Calculated properties

When a (01-12)-oriented KIn3Cr2O14H6 surface [R-3m] (top layer O, then 2 O, O and Cr, from the bulk band edges) is calculated with HSE06 hybrid DFT, the E_vac − E_CBM is 4.64 eV. We ran r²SCAN+rVV10 on the (11-2) surface of Ba6Te2Se3S [C2/m] (ending in Ba6Te2Se3S over Ba6Te2Se3S, from the bulk band edges) and found that its E_vac − E_CBM is 2.47 eV.